First-principles data

When the reaction N-H* + AlHMe2 → N-AlMe2* + H2 (first ligand exchange) on AlN(10-10), with one NH2 on each top Al and one H on each top N (0.93 nm² cell) is calculated with RPBE//r2SCAN+rVV10 (remark: not checked against measurements; includes a rearrangement after desorption), the energy required to desorb the gaseous product is -1.17 eV.
When the band of the antisymmetric C-H stretch of CH3 bonded to In (4 modes per cell) at the reacting site after the step O-H* + InMe3 → O-InMe2* + CH4 on hydroxylated monoclinic HfO2(-111), with 2.3 terminal OH and 2.3 bridging OH per nm² (1.3 nm² cell) is calculated with r2SCAN+rVV10 (remark: not checked against measurements; noisy force constants; the product may have lower forms), the IR intensity per cell from the dynamic dipole normal to the surface is 14 km/mol.
We ran harmonic transition-state theory on r2SCAN+rVV10//rev-vdW-DF2 on SiBr<sub>2</sub>CH<sub>3</sub>(ads) → SiBrCH<sub>3</sub>(ads) + Br(ads) on C54-TiSi<sub>2</sub>(131) (Si/Ti termination, a < b < c) (remark: the same calculation in rev-vdW-DF2 missed its lab check on barriers) and found that its log10 of the forward rate coefficient in s⁻¹ at 200 °C is 12.2, its log10 of the forward rate coefficient in s⁻¹ at 300 °C is 12.3, its log10 of the forward rate coefficient in s⁻¹ at 400 °C is 12.3 and its log₁₀(k_−1/s⁻¹), reverse step, per site with θ = 1 for each reacting adsorbate, T = 300 °C is 8.6.
We ran r2SCAN on an O atom (bonded to 1 In, 1 Ga and 2 Zn; 3.92 Å from the defect) at interstitial H (charge +1; as a hydroxyl; nearest metals Zn at 2.3 Å, Zn at 2.4 Å, Zn at 2.5 Å, Zn at 2.6 Å and In at 2.8 Å) in amorphous In-Ga-Zn oxide (In:Ga:Zn = 1:3:6) (remark: such values missed their lab check; a learned potential made the glass; includes a lasting rearrangement of the glass) and found that its ¹⁷O quadrupolar coupling constant C_Q is -2.46 MHz and its quadrupolar asymmetry parameter η<sub>Q</sub> is 0.60.
We ran HISS on interstitial Si in 3C-SiC [F-43m] (net spin 0 μB at charge +4 and 1 μB at charge +3) (remark: this method missed its lab check) and found that its E(3+/4+) - E<sub>VBM</sub> is 1.92 eV and its E<sub>CBM</sub> - E(3+/4+) is 0.83 eV.
When a normally bonded Si-Si pair close to the interface in SiO<sub>2</sub>-on-Si(001) model 3 (1.6 Å into the Si from interface 1, total charge 0, reaction: Si-Si + NH3 → Si-NH2 + H-Si) is calculated with r2SCAN+rVV10 + transition-state theory with a kT/h prefactor (remark: one path at one site in one model; more than one step, with one saddle converged; not checked against measurements), the log10 of the forward rate constant (s⁻¹) from the ZPE-corrected barrier at 125 °C is -19.7, the log10 of the forward rate constant (s⁻¹) from the ZPE-corrected barrier at 400 °C is -6.1, the log10(k<sub>rev</sub>/s⁻¹) with zero-point energy correction at 125 °C is -7.6 and the log10(k<sub>rev</sub>/s⁻¹) with zero-point energy correction at 400 °C is 1.0.
We ran DD-r2SCAN on arsenic substituting for oxygen (As<sub>O</sub>) in monoclinic ZrO<sub>2</sub> (O sublattice position coordinated by 4 Zr atoms, mean separation 2.21 Å, total spin magnetization 0 μB (charge state +3), 1 μB (charge state +2), metastable state of the +2 defect) (remark: it has rearranged away from the named sites; one charge is never the lowest (negative U); such values missed their lab check) and found that its vertical photoionization energy for electron emission from charge state +2 is 2.16 eV.
We ran r2SCAN on HSE06 geometries on hafnium substituting for aluminum adjacent to a hydrogen interstitial defect (Hf<sub>Al</sub>–H<sub>i</sub>) in alpha-Al<sub>2</sub>O<sub>3</sub> (charge +1, spin 1/2, about C1 symmetry, nucleus: Hf with 1 H at 1.92 Å and 6 O at 1.99 to 2.11 Å, part of the defect, 1.92 Å from the atom with the most spin) (remark: this charge is never the stable one) and found that its net spin within the atom's Voronoi cell is 0.076 electrons.
We ran PBEsol on V<sub>Nb</sub>-mediated Ti<sub>Nb</sub> diffusion in Nb (path: the lowest for long-range travel) (remark: an unconfirmed saddle) and found that its activation energy for migration is 0.49 eV.
When the band of the symmetric Hf-O stretch of OH bonded to Hf (mixed with the motion of the slab's own bonds; one mode per cell) at the reacting site before the step O-H* + O-Hf(OH)3* → (O)2Hf(OH)2* + H2O (earlier: HfCl4 binds at O-H and loses Cl as HCl, then H2O replaces the grafted group's Cl with OH, releasing HCl (three times)) on amorphous SiO2 with 4.1 OH per nm² (1.5 nm² cell) is calculated with PBEsol (remark: one small patch, and a learned potential made the glass), the mean internuclear distance r of the bonds taking part in the stretch is 1.925 Å.
When W on Hf's site next to a vacancy of O in HfZrO4 [Pc] (polar orthorhombic phase, Hf and Zr in alternate (001) planes, charge +1, spin 1/2, on the O site with 2 Hf and 2 Zr at a mean 2.19 Å, about C1 symmetry, nucleus: Hf with 7 O at 2.04 to 2.24 Å, 3.5 Å from the atom with the most spin) is calculated with HSE06, the net spin within the atom's Voronoi cell is 0.003 electrons and the d-orbital spin population in the atom's PAW sphere is 0.002 electrons.
We ran PBEsol ΔSCF on r2SCAN+rVV10 geometries on a surface Mo atom (bonded to 2 O and 10 Mo, and to N of the adsorbate; 1.0 Å below the adsorbate-free surface's top heavy atom) beside reacted Hf(NEtMe)4 (split into C9H24HfN3 (on Mo and O) and C3H8N (on Mo)) on Mo(110), with half a layer of O in threefold hollows (2×1) (coverage 0.55 per nm²) (remark: its lab check passed, but had no case like this; other products may be lower) and found that its Mo 3d5/2 core-level binding energy (CLBE, Fermi-level reference, aligned to one measured peak) is 228.34 eV and its Mo 3d5/2 CLS relative to the substrate component is 0.44 eV.
When Ga migration by the vacancy mechanism in MoP [P-6m2] (on Mo's site, paired with a vacancy of Mo) is calculated with PBEsol on r2SCAN geometries (remark: not checked against measurements; a structure wasn't relaxed in its final electronic state; activation energies built on it missed their lab check), the in-plane migration barrier, (001) plane is 3.72 eV, the upper bound on the 3D migration barrier is 5.02 eV and the peak energy of the highest impurity–vacancy exchange step, measured from the most strongly bound impurity–vacancy pair is 3.72 eV.
We ran HSE06 ΔSCF on r2SCAN geometries on sodium substituting for cadmium adjacent to a cadmium vacancy (Na<sub>Cd</sub>–V<sub>Cd</sub>) in cadmium telluride (CdTe) (charge -1, atom: Na with 6 Te at 3.08 to 3.84 Å and 2 Cd at 3.42 Å, part of the defect) (remark: such values missed their lab check, which had only other elements) and found that its Na 1s XPS chemical shift vs. Na on the Cd site (q = -1) is 0.95 eV.
When yttrium substituting for aluminum (Y<sub>Al</sub>) in ScAl intermetallic [Pm-3m, No. 221] is calculated with r2SCAN, the net Bader charge of yttrium is 0.90 e, the Y site moment, m(Y) is 0.68 μB, the relaxation volume is 22.5 Å³, the closest Y-Sc contact is 3.02 Å and the closest Y-Al contact is 3.26 Å.
We ran RPBE//rev-vdW-DF2 on the reaction Mo(C6H6)* → Mo(cyclo[CCHCHCHCHCH])* + H* on Si-terminated Mo3Si(110) precovered with 17.7 Si per nm² (periodic surface cell of 1.35 square nanometres) (remark: this method puts whole depositions too far uphill; the surface itself rearranges; the layer rearranges into a lower form than its reference; the search may have missed a lower arrangement of the layer) and found that its reaction energy with each species adsorbed separately is 0.09 eV.